At the PET-OMAD-S (machine-learned potential) level, a neutral vanadium-on-Nb antisite defect (next to 4 Mo and 4 Nb) in Nb2VMo (space group F-43m) (32-site supercell, all Δμ = 0 relative to the elemental phases) shows a formation energy E_f of 0.03 eV.

According to DFT (PBEsol), Mg3AuAg2 (space group P4/mmm) has a formation enthalpy of -0.37 eV per atom.

At the HSE06 hybrid DFT level, the (11-20) surface of MgZn2P2 (space group P-3m1) (9.8 Å film) shows a γ_surf of 0.84 J/m^2.

At the r²SCAN-L level, a neutral Ni vacancy in Ir3NiSi2 (space group P-4m2) (24-atom cell) shows a mean density of states in a window of roughly ±0.4 eV centred on EF of 0.666 states/eV per atom.